First-principles data

Compound	Case	Functional	Hirshfeld charge on the Hf in the first product [e]	Si-Cl distance (new bond in the second product) [Å]	Si-Cl Mayer bond order (new bond in the second product)	Hirshfeld charge on the Si in the second product [e]
the gas-phase reaction HfCpCl3 + Si(NH2)3 → HfCpCl2 + SiCl(NH2)3	second reactant: a molecular model of a K centre, which is a threefold Si with an unpaired electron; surface modeled: silicon nitride	ωB97X-D3(BJ)	0.46	2.07	1.10	0.44